Simulation summary

With mBEEF, we obtain for Ca4 Mg1 Te5 in Immm a calculated band-gap energy of 2.35 eV.
With DFT (r2SCAN), we obtain for Ba2 O6 Re1 Sr1 in I4/m an E_form of -2.70 eV/atom.
Calculations on the (110) face of Mg1 Nb1 Ti2 in P4/mmm (9.3 Å thin film) with r²SCAN+SOC yield an average DOS within approximately ±0.2 eV of the Fermi level of 1.349 states/eV per atom.
Calculations on Cu2 O2 S2 Sr2 Zn1 in I4/mmm with DFT (r2SCAN) yield an E_form of -1.66 eV/atom.
Calculations on Rh1 Ti2 in Cmcm with DFT (PBEsol) yield an average DOS within approximately ±0.2 eV of the Fermi level of 0.908 states/eV per atom.
Calculations on a neutral Se-on-S antisite (site 2 of 4) in MgZn3S2Se2 in P3m1 (64-atom cell, from the pure elements) with hybrid DFT (HSE06) yield an energy of formation of 0.14 eV.
With hybrid DFT (HSE06), we obtain for a neutral vacant aluminum site (Va_Al) (site 2 of 2) in Al2 Ca1 Mg2 N4 in Cm (27-atom simulation cell) a calculated largest energy gap near the Fermi level of 1.532 eV, a calculated energy gap between occupied and unoccupied states of 0.753 eV, a cell spin magnetic moment of 3 μ_B and a maximum local spin moment of 0.619 μ_B.
Calculations on antimony incorporated on the indium sublattice (Sb_In) in In1 Ni3 in P6_3/mmc (1-in-6 replacement) with AM05 (remark: doubtful: it includes the strain energy of another functional's geometry) yield a substitution energy of -0.71 eV.
Calculations on a neutral vacant nitrogen site (Va_N) (site 3 of 3) in N4 O1 Ti8 in P-4m2 (26-site supercell, all Δμ = 0 relative to the elemental phases) with DFT (LDA) (remark: doubtful: it includes the strain energy of another functional's geometry) yield an energy of formation of 5.05 eV.
With DFT (r2SCAN), we obtain for a neutral vacant tantalum site (Va_Ta) (site 1 of 2) in N5 Ta3 V2 in P-6m2 (40-atom simulation cell) an average displacement of first-nearest-neighbor atoms away from the defect site of 0.058 Å and a maximum displacement of a host atom from its unrelaxed position of 0.143 Å.
Calculations on Pd substituting for Cu in CuO in P42/mmc (1 in 16) with DFT (PBEsol) yield an average DOS within approximately ±0.4 eV of the Fermi level of 0.557 states/eV per atom.
Calculations on Sr substituting for La (site 2 of 2) in La3Y12Sc in P4/mmm (1 in 6) with DFT (PBEsol) yield a lattice parameter a of 5.014 Å, a unit-cell parameter c of 19.97 Å, a mean distance between the dopant and its 12 nearest neighbours of 3.609 Å and a volume change per atom of 0.765 %.
Calculations on Ir1 P1 Sb1 in P2_1/c with PET-OMat-S (machine-learned potential) yield a K0 of 148 GPa.
Calculations on the (11-20) surface of Rb2K2CdP2 in R-3m (5.8 Å film) with r²SCAN+D3(BJ) yield an ionisation energy of 1.87 eV.
With SevenNet-0 (machine-learned potential), we obtain for gallium incorporated on the germanium sublattice (Ga_Ge) (site 4 of 5) in Ge5 Se1 Sn1 Te5 in P1 (1-in-10 replacement) a substitution energy of -0.11 eV.
Calculations on Pb8Se3Te5 in P2/m with hybrid DFT (HSE06) yield an optical transition energy (median) of 2.622 eV.
Calculations on Ag1 Al1 Zr1 in I4mm with DFT (r2SCAN) yield a lattice parameter a of 3.061 Å, a unit-cell parameter c of 11.65 Å, a density ρ of 6.878 g/cm³, a mean nearest-neighbor separation of 2.792 Å and a shortest interatomic distance d_min of 2.732 Å.
With DFT (PBEsol), we obtain for the (11-20) face of Al2 Ce1 Ge2 in P-3m1 (8.5 Å thin film) (remark: doubtful) an electron spin polarization in an energy window around EF of 61.44 %.
Calculations on S1 Zn1 in Cm with r²SCANh yield a calculated largest energy gap near the Fermi level of 3.567 eV and a calculated energy gap between occupied and unoccupied states of 3.567 eV. In experiments on S1 Zn1 (phase not stated), the band gap is 3.68 eV (bulk, approximate value).
Calculations on a neutral vacant zinc site (Va_Zn) in Ag1 Ga1 O4 Zn2 in I-42m (32-site supercell, all Δμ = 0 relative to the elemental phases) with r²SCAN+SOC (remark: doubtful: it includes the strain energy of another functional's geometry) yield an energy of formation of 5.00 eV.
Calculations on a neutral vacant antimony site (Va_Sb) (site 3 of 5) in Al1 Ga5 P1 Sb5 in P1 (24-site supercell, all Δμ = 0 relative to the elemental phases) with DFT (PBEsol) (remark: doubtful) yield an energy of formation of 2.21 eV.
Calculations on a neutral vacant platinum site (Va_Pt) in Al1 Pd1 Pt2 Ti3 Zn2 in Amm2 (27-site supercell, all Δμ = 0 relative to the elemental phases) with r²SCAN+SOC (remark: doubtful: it includes the strain energy of another functional's geometry) yield an energy of formation of 3.81 eV.
Calculations on silicon incorporated on the aluminum sublattice (Si_Al) in Al3 Sn1 Sr2 in R-3m (1-in-12 replacement) with DFT (r2SCAN) yield an average DOS within approximately ±0.4 eV of the Fermi level of 0.378 states/eV per atom.
Calculations on a neutral palladium-on-selenium antisite defect (Pd_Se) (site 3 of 3) in Pd1 Se6 Ta2 in C2/m (27-atom simulation cell) with r²SCAN+SOC (remark: doubtful: the average over energy may be far from the value at the Fermi level itself, and can even change the other way) yield an average DOS within approximately ±0.4 eV of the Fermi level of 0.190 states/eV per atom.